Calculated properties

compound; case; theory; remark; core-level O 1s binding-energy shift (relative to its element's mean in the defect-free film) [eV]
amorphous InGaZnO4 (cooled at 270 K/ps); "O atom (neighbours Zn at 1.85 Å (which has 3 O), In at 2.03 Å (4 O), In at 2.22 Å (6 O); 3.19 Å from the defect) at an O vacancy (charge +2; the missing O was bonded to 2 In and 1 Zn; nearest metals Zn at 2.0 Å, In at 2.0 Å, In at 2.6 Å, Ga at 3.1 Å and Ga at 3.2 Å)"; LAK ΔSCF on r2SCAN geometries; "not checked against measurements; a learned potential made the glass; without the cell's charged background, about 0.2 eV higher per unit of positive charge"; 0.08